Simulation summary

Ag9In2Bi [No. 123] by hybrid DFT (HSE06) => density of states within about 0.4 eV of the Fermi level 0.247 states/eV per atom
ZrTiGe2O8(100) [No. 35], 9.6 Å thick layer by DFT (LDA) (remark: doubtful: it includes the strain energy of another functional's geometry) => surface energy 1.24 J/m2
ZrMoO4 [No. 65] by DFT (r2SCAN) => lattice constant a 6.710 Å, lattice constant b 6.742 Å, lattice constant c 3.229 Å, density 5.711 g/cm³, mean distance to the nearest neighbour 2.040 Å, shortest distance between two atoms 2.018 Å
Ta6CoC3S6 [No. 12] by SOGGA => density of states within about 0.4 eV of the Fermi level 0.337 states/eV per atom, spin polarisation near the Fermi level -12.69 %, largest spin moment on one atom 1.497 μB
La2Pt3As [No. 69], bismuth replacing arsenic, 1 out of 6 by DFT (r2SCAN) => substitution energy 1.56 eV
Ta4Co5Sb5 [I-4], Fe substituting for Co (7-fold site), 1 in 10 by DFT (PBEsol) => theoretical gap between filled and empty levels 0.223 eV
Fe2CoPd3 [P4/mmm] by EAM (force field) => lowest optical phonon at the zone centre (negative if imaginary) 81.77 cm⁻¹
W4Mo3 [No. 12] by DFT (PBEsol) => bulk modulus 305 GPa